First-principles data

Formula & Symmetry & System & Functional & Remark & Work function [eV] \\
\hline
BaRhPt$_{2}$Ga$_{4}$ (10$\bar{1}$0) surface & R$\bar{3}$m, No. 166 & 3.7 Å film & HISS & - & 3.76 \\
Ca$_{2}$Pd$_{2}$In$_{3}$ & - & thin film exposing the (110) face, about 8 Å thick (on the ordered crystal's own axes), with Li for the outermost Ca & BEEF-vdW & - & 4.17 \\
TiTaW$_{2}$ (110) surface & F$\bar{4}$3m, No. 216 & 9.0 Å film & HSE06 & - & 4.82 \\
Au3Cu3Ga & P63/m & (0001) surface, 4.5 Å film & PBEsol & - & 5.00 \\
Mn$_{2}$Co$_{3}$Ge (10$\bar{1}$0) surface & P$\bar{3}$m1, No. 164 & 3.5 Å film & PBEsol & - & 4.36 \\
WGeAs (010) surface & C2/m, No. 12 & 4.9 Å film & r²SCAN+SOC & - & 4.73 \\
Ba3Pd2Zn4 & C2/m & (110) surface, 8.3 Å film & HSE06 & - & 2.73 \\
Mg$_{5}$NiZn$_{4}$ (110) surface & P4/mmm, No. 123 & 9.0 Å film & PBEsol & doubtful: the cells may differ in a second way, such as a distortion that only some of them made, so their differences needn't come from the stated change & 3.86 \\
TiVCoAl & - & thin film exposing the (110) face, about 8 Å thick, with Zn for the outermost Al & r²SCAN & doubtful & 4.37 \\
In6P2As3Sb & P2/m & (110) surface, 10.3 Å film & LDA & - & 4.55 \\
CoAuIn (11$\bar{2}$0) surface & P3m1, No. 156 & 8.9 Å film & v2-sregTM & - & 4.47 \\
Ti4TaAl5 & P2/m & (110) surface, 5.2 Å film & HSE06 & - & 3.70 \\
TaSnSSe$_{3}$ & - & Bi$_{Se}$ defect (next to 1 Sn and 2 Ta) in a sheet, 4.17% Bi & PBEsol & doubtful & 5.20 \\
AgIn & - & thin film exposing the (100) face, about 13 Å thick (on the ordered crystal's own axes), with Bi for the outermost In & r²SCAN & - & 4.22 \\
V8Ni & I4/mmm & (100) surface, 13.0 Å film & PBEsol & doubtful: the cells may be in different spin or electronic states, so their differences needn't come from the stated change & 3.83 \\
MoIr$_{8}$ & - & thin film exposing the (100) face, about 8 Å thick ({110} on the underlying cubic axes), with Pt for the outermost Ir & HSE06 & - & 5.12 \\